formula	space group	case	method	remark	result
gallium(III) antimonide	-	In atom occupying a Ga lattice site (In<sub>Ga</sub>), electrically neutral	DFT (PBEsol)	the host's gap nearly or wholly closes in this functional	diagonal element of the isotropic on-site force-constant matrix of In 7.7 eV/Å²
indium(III) arsenide	-	-	HSE06 hybrid DFT	-	diagonal element of the isotropic on-site force-constant matrix of In 8.4 eV/Å²
4H-SiC	P63mc	In on Si's site, 4H polytype, hexagonal (h) Si site, charge -1	DFT (PBEsol)	from a small supercell, whose images affect the defect strongly	on-site spring constant k<sub>min</sub> of indium in the most compliant direction 19.4 eV/Å²; middle eigenvalue of the on-site force-constant matrix of In 20.0 eV/Å²; maximum principal value of the onsite force-constant tensor Φ<sub>ii</sub> of the indium atom 20.0 eV/Å²
β-trisilicon tetranitride	P6<sub>3</sub>/m	In atom occupying a Si lattice site (In<sub>Si</sub>), charge state -1	r2SCAN meta-GGA	-	on-site spring constant k<sub>min</sub> of indium in the most compliant direction 21.0 eV/Å²; middle eigenvalue of the on-site force-constant matrix of In 24.3 eV/Å²; maximum principal value of the onsite force-constant tensor Φ<sub>ii</sub> of the indium atom 29.5 eV/Å²